DFT results

Ca2TeI2 (R-3m) by rev-vdW-DF2 => computed ΔE (lowest direct gap − fundamental gap, free-standing 1L) 0.72 eV, IP of the freestanding monolayer 6.15 eV, vacuum potential step across an isolated monolayer 0.00 eV, computed E_g(monolayer) − E_g(bulk) 0.04 eV, net magnetic moment per unit area of a freestanding monolayer 0 μB per nm²
Zr2Te3Cl4 (Cm) by r²SCAN+rVV10 => computed ΔE (lowest direct gap − fundamental gap, free-standing 1L) 0.00 eV, IP of the freestanding monolayer 6.07 eV, vacuum potential step across an isolated monolayer 0.55 eV, computed E_g(monolayer) − E_g(bulk) 0.35 eV, net magnetic moment per unit area of a freestanding monolayer 0 μB per nm²
Zn2P2S6 (zinc phosphorus trisulfide) (P-1) by r²SCAN+rVV10 => computed ΔE (lowest direct gap − fundamental gap, free-standing 1L) 0.14 eV, IP of the freestanding monolayer 6.70 eV, vacuum potential step across an isolated monolayer 0.00 eV, computed E_g(monolayer) − E_g(bulk) 0.38 eV, net magnetic moment per unit area of a freestanding monolayer 0 μB per nm²
GaTeCl (P3m1) by r²SCAN+D4 => computed ΔE (lowest direct gap − fundamental gap, free-standing 1L) 0.10 eV, IP of the freestanding monolayer 6.66 eV, vacuum potential step across an isolated monolayer 1.74 eV, computed E_g(monolayer) − E_g(bulk) 0.14 eV, net magnetic moment per unit area of a freestanding monolayer 0 μB per nm²
TlBiSeI2 (P2_1/m) by rev-vdW-DF2 => computed ΔE (lowest direct gap − fundamental gap, free-standing 1L) 0.00 eV, IP of the freestanding monolayer 6.05 eV, vacuum potential step across an isolated monolayer 0.00 eV, computed E_g(monolayer) − E_g(bulk) 0.04 eV, net magnetic moment per unit area of a freestanding monolayer 0 μB per nm²
LiAg2TaTe4 (P-42m) by r²SCAN+rVV10 => computed ΔE (lowest direct gap − fundamental gap, free-standing 1L) 0.00 eV, IP of the freestanding monolayer 5.04 eV, vacuum potential step across an isolated monolayer 0.00 eV, computed E_g(monolayer) − E_g(bulk) 0.40 eV, net magnetic moment per unit area of a freestanding monolayer 0 μB per nm²
Li3SbTe3 (P31m) by r²SCAN+rVV10 => computed ΔE (lowest direct gap − fundamental gap, free-standing 1L) 0.07 eV, IP of the freestanding monolayer 5.37 eV, vacuum potential step across an isolated monolayer 0.24 eV, computed E_g(monolayer) − E_g(bulk) 1.01 eV, net magnetic moment per unit area of a freestanding monolayer 0 μB per nm²
LiClO4 (lithium perchlorate) (I-42m) by r²SCAN+rVV10 => computed ΔE (lowest direct gap − fundamental gap, free-standing 1L) 0.61 eV, IP of the freestanding monolayer 8.33 eV, vacuum potential step across an isolated monolayer 0.00 eV, computed E_g(monolayer) − E_g(bulk) 0.08 eV, net magnetic moment per unit area of a freestanding monolayer 0 μB per nm²
HfS2 (hafnium disulphide) (P6_3mc) by r²SCAN+rVV10 => computed ΔE (lowest direct gap − fundamental gap, free-standing 1L) 0.77 eV, IP of the freestanding monolayer 6.71 eV, vacuum potential step across an isolated monolayer 0.00 eV, computed E_g(monolayer) − E_g(bulk) 0.21 eV, net magnetic moment per unit area of a freestanding monolayer 0 μB per nm²
Sc2CI2 (R-3m) by r²SCAN+rVV10 => computed ΔE (lowest direct gap − fundamental gap, free-standing 1L) 1.05 eV, IP of the freestanding monolayer 4.88 eV, vacuum potential step across an isolated monolayer 0.00 eV, computed E_g(monolayer) − E_g(bulk) 0.05 eV, net magnetic moment per unit area of a freestanding monolayer 0 μB per nm²
LaGe2SbSe6 (R3) by rev-vdW-DF2 => computed ΔE (lowest direct gap − fundamental gap, free-standing 1L) 0.32 eV, IP of the freestanding monolayer 5.99 eV, vacuum potential step across an isolated monolayer 0.00 eV, computed E_g(monolayer) − E_g(bulk) 0.23 eV, net magnetic moment per unit area of a freestanding monolayer 0 μB per nm²
Bi2Sn2Se2S3 (P-3m1), orbitals: Bi S Se Sn by r²SCAN+rVV10 => computed ΔE (lowest direct gap − fundamental gap, free-standing 1L) 0.10 eV, IP of the freestanding monolayer 5.46 eV, vacuum potential step across an isolated monolayer 0.00 eV, computed E_g(monolayer) − E_g(bulk) 0.19 eV, net magnetic moment per unit area of a freestanding monolayer 0 μB per nm²